Simulation summary

crystal; symmetry; theory; result
YRhAl2; Cmcm, No. 63; r²SCAN; "density 5.42 g/cm³; energy above competing phases 13 meV/atom; states at Fermi level 0.62 per eV per atom"
Ca3Ni5In; Imma, No. 74; r²SCAN; "density 5.86 g/cm³; energy above competing phases 57 meV/atom; cohesive energy 3.71 eV/atom; states at Fermi level 0.45 per eV per atom"